Benchmark for PrAuPb (P63/mmc)

### Lattice constant a
| source | value | notes |
|---|---|---|
| PBE | 4.937 Å | calculated |
| lab | 4.785 Å | CaIn2 type, X-ray powder diffraction |

### Lattice constant c
| source | value | notes |
|---|---|---|
| PBE | 7.603 Å | calculated |
| lab | 7.681 Å | CaIn2 type, X-ray powder diffraction |